{"formula": "Zr₃Hf₂TiPd₆", "sg": "Cmmm", "xc": "PET-MAD-S 1.6 (machine-learned potential)", "volume per atom [Å³ per atom]": 18.2}
{"formula": "NiAuZn3", "sg": "P21/m", "case": "(010) surface, 3.7 Å film", "xc": "HSE06 hybrid DFT", "density of states N(E) averaged over approximately E_F ± 0.2 eV [states/eV per atom]": 0.342}
{"formula": "Ti₅GeSb₂", "sg": "I4/mcm", "case": "(101) surface, 6.9 Å thick", "xc": "PET-OMat-S (machine-learned potential)", "E_surf [J m-2]": 1.39}
{"formula": "SnS₂", "sg": "Fd-3m", "case": "Cu_Sn, x_Cu = 6.25%", "xc": "HSE06 hybrid DFT", "remark": "doubtful", "calculated max. energy gap near E_F [eV]": 0.786, "experimental value": "undoped SnS2 (hexagonal, P-3m1): band gap = 2.3 eV"}
{"formula": "6R-TaSe2", "sg": "R3m", "case": "Ti substituting for Ta (site 1 of 2), 1 in 8", "xc": "optB88-vdW", "remark": "doubtful: it includes the strain energy of another functional's geometry", "substitutional energy [eV]": -1.14}
{"formula": "Y₆ZnTe₃S₂", "sg": "C2/m", "case": "neutral Te_Y (site 2 of 2), 36 atoms/cell", "xc": "HSE06 hybrid DFT", "density of states N(E) averaged over approximately E_F ± 0.4 eV [states/eV per atom]": 0.296}
{"formula": "Ti₄FeCoIn₂", "sg": "P-1", "xc": "BEEF-vdW", "remark": "doubtful: it includes the strain energy of another functional's geometry", "E_form [eV per atom]": -0.20}
{"formula": "InAl4P4As", "sg": "Imm2", "xc": "DFT (PBEsol)", "speed of sound (shear waves, polycrystal) [km/s]": 3.563, "elastic Debye temperature θ_D [K]": 423.0}